Simulation summary

formula	system	theory	remark	result
an isolated pair of neutral F and K atoms	lowest electronic state found, relative to the separate atoms	scalar-relativistic Hartree-Fock	not checked against measurements	interaction energy (0.125 Å apart) 8782.9 eV; interaction energy (0.15 Å apart) 6468.9 eV; interaction energy (0.2 Å apart) 3797.0 eV; interaction energy (0.25 Å apart) 2383.5 eV; interaction energy (0.3 Å apart) 1585.9 eV; interaction energy (0.35 Å apart) 1113.3 eV
free pair of neutral rhodium and rhenium atoms	state: lowest found, energy reference: free atoms	scalar-relativistic ωB97M-V	not checked against measurements; lacks spin-orbit coupling, which matters here	interaction energy (1.8 Å apart) 1.431 eV; interaction energy (2 Å apart) -1.157 eV; interaction energy (2.2 Å apart) -1.815 eV